First-principles data

crystal; system; method; remark; harmonic wavenumber [cm^-1]
a-SiO₂ with 4.1 surface OH sites per nm²; "band of the bend of OH bonded to Si (the higher in wavenumber of 2 such; one mode per cell) at the reacting site before the step O-H* + HfCl4 → O-HfCl3* + HCl, 1.5 nm² cell"; DFT-PBEsol; "such values missed their lab check in r2SCAN+rVV10; one small patch, and a learned potential made the glass"; 1122